Calculated properties

With r²SCAN with HSE06 band edges, we obtain for a lead-on-zirconium antisite in TiZr4Pb5O15 (Cm) (at (0.45, 0, 0.11), Wyckoff 2a) a (0/2-) charge transition level above the VBM of 2.24 eV and a (0/2-) charge transition level below the CBM of 1.76 eV.

With DFT (r2SCAN), we obtain for a (11-20)-oriented surface of RhSc6Te2 (P-62m) (terminated by Sc over 2 Sc) an E_vac − EF of 2.97 eV.

With r²SCAN+rVV10 with HSE06 band edges, we obtain for the hydrogen vacancy in C12H18Al2Cl6S2 (C2/c) (8f site at (0.05, 0.51, 0.22), in equilibrium with the host's decomposition products) a formation energy (charge +1, Fermi level at VBM) of 2.22 eV, a formation energy (charge 0, Fermi level at VBM) of 2.32 eV and a formation energy (charge -1, Fermi level at VBM) of 6.68 eV.

Calculations on a (10-1)-oriented surface of Al2Eu3As4 (C2/c) (terminated by Al over EuAs) with r²SCAN+rVV10 yield an average surface stress (fxx + fyy)/2 (positive in tension) of 0.2 N/m.

With DFT (r2SCAN), we obtain for a (103)-oriented surface of Ag2CeGe2 (I4/mmm) (terminated by Ag over Ge) a specific surface energy of 0.92 J/m2.

Calculations on the interchange of one Ca atom and one V atom in V4CaO10 (Pmm2) (charge: 0) with r²SCAN+U yield an antisite pair formation energy (nearby sites) of 1.81 eV.

Calculations on substitutional lithium on the strontium site in ThSrBr6 (Pmma) with r²SCAN+rVV10 with HSE06 band edges (remark: further charges may be stable) yield a number of unpaired spins in charge state +1 of 0.00, a number of unpaired spins in charge state 0 of 1 and a number of unpaired spins in charge state -1 of 0.00.

Calculations on the barium vacancy in Ba2Si5N8 (Pmn21) (2a site (0, 0.12, 0), most favorable growth conditions for the defect) with r²SCAN with HSE06 band edges (remark: further charges may be stable) yield a formation energy ΔEf with the Fermi level at the center of the bandgap of 1.65 eV.

Calculations on a (010)-oriented surface of FeHfSi2 (Immm) (terminated by Si (out of HfSi4) over Si) with DFT (r2SCAN) yield an E_vac − EF of 4.87 eV.

With DFT (r2SCAN), we obtain for a (021)-oriented surface of Ti2YO5 (Pmmn) (terminated by O (out of TiO) over O, Ti (out of TiO) and O) an outward displacement of the outermost O atoms relative to the slab centre of -0.19 Å.

With r²SCAN+U, we obtain for the neutral cobalt vacancy in double perovskite CoSr2TeO6 (Co-rich conditions) a change in total magnetic moment of 5 μB.

With r²SCAN with HSE06 band edges, we obtain for the carbon vacancy in B4C (Cm) (2a site (0.2, 0, 0.99), most favorable growth conditions for the defect) a formation energy (charge +2, Fermi level at VBM) of 2.97 eV, a formation energy (charge +1, Fermi level at VBM) of 3.33 eV, a formation energy (charge -1, Fermi level at VBM) of 3.98 eV, a formation energy (charge -2, Fermi level at VBM) of 4.51 eV and a formation energy (charge -3, Fermi level at VBM) of 8.79 eV.

With r²SCAN+rVV10, we obtain for the (102) surface of MgHgZn2Se4 (I-42m) (ending in MgHgZn2Se4 over MgHgZn2Se4) an outward displacement of the outermost Se atoms relative to the slab centre of 0.17 Å, an outward displacement of the outermost Mg atoms relative to the slab centre of -0.42 Å, an outward displacement of the outermost Zn atoms relative to the slab centre of -0.54 Å and an outward displacement of the outermost Hg atoms relative to the slab centre of -0.48 Å.

Calculations on Ga2Mg2Te5 (P-3m1) with r²SCAN+rVV10 yield an electron affinity of the monolayer of 4.10 eV, a monolayer thickness excluding van der Waals radii of 13.87 Å, a single-layer strain on separation from the parent crystal of 0.0 %, a center-to-center distance between adjacent layers in the bulk of 17.34 Å and a distance of closest approach between atoms of different layers of 4.24 Å.

With DFT (r2SCAN), we obtain for a (10-10)-oriented surface of Zn5Y (P6/mmm) (terminated by half a layer of Zn over YZn) an E_vac − EF of 4.06 eV.

Calculations on a (001)-oriented surface of Sc8C2N3 (C2/m) (terminated by 3 Sc over Sc and, on the other side, terminated by N over 3 Sc) with DFT (r2SCAN) yield a γ_avg of 1.82 J/m2 and a tensile surface stress averaged over both faces and all in-plane directions of -0.5 N/m.

With r²SCAN with HSE06 band edges, we obtain for Cl on O's site in Li4SeO5 (C2/c) (site 8f at 0.18 0.33 0.66) a number of unpaired spins in charge state +1 of 0.00, a number of unpaired spins in charge state 0 of 1 and a number of unpaired spins in charge state -1 of 0.00.

With DFT (r2SCAN), we obtain for the (001) surface of Rb2Pt(CN)4 (Imma) (ending in 2 N over half a plane of Rb and 2 C, from the bulk band edges) an ionization potential (IP) of 6.35 eV.

With r²SCAN with HSE06 band edges, we obtain for substitutional nitrogen on the oxygen site in HfSrSi3O9 (P-6c2) (Wyckoff site 6k, x = 0.42, y = 0.29, z = 0.25) (remark: further charges may be stable) a zero-phonon line for electron capture in charge state 0 of 3.86 eV, a lattice relaxation energy for electron capture by the 0 charge state of 1.49 eV, a ⟨ħω⟩ (e⁻ capture, initial q = 0) of 85 meV, a classical nonradiative multiphonon (NMP) barrier for electron capture in charge state 0 of 0.95 eV, a free-to-bound emission peak (radiative electron capture, initial q = 0) of 2.37 eV and a FWHM at room temperature of the luminescence from electron capture by a centre of charge 0 of 0.87 eV.

With DFT (r2SCAN), we obtain for a (110)-oriented surface of WCuO4 (P-1) (terminated by O over WO, from the bulk band edges) an electron affinity of 6.09 eV.

With DFT (r2SCAN), we obtain for the (11-1) surface of AgAlSeS (Cc) (ending in S over Al, from the bulk band edges) an electron affinity of 4.11 eV.

With DFT (r2SCAN), we obtain for a (10-11)-oriented surface of Sr2H3I (P-3m1) (terminated by half a layer of H over H and Sr2I) a specific surface energy of 0.35 J/m2.

Calculations on a bismuth–chlorine defect pair (Bi(Si)–Cl(i)) in diamond cubic Si with hybrid DFT (HSE06) (remark: Bi_Si–Cl_i(+2) is lower with its parts further apart) yield a (2+/0) charge transition level above the VBM of 0.58 eV and a (2+/0) charge transition level below the CBM of 0.56 eV.

Calculations on a (010)-oriented surface of Ni6Ba8N7 (C2/c) (terminated by 2 Ba over 2 N, from the bulk band edges) with DFT (r2SCAN) yield an electron affinity of 2.20 eV.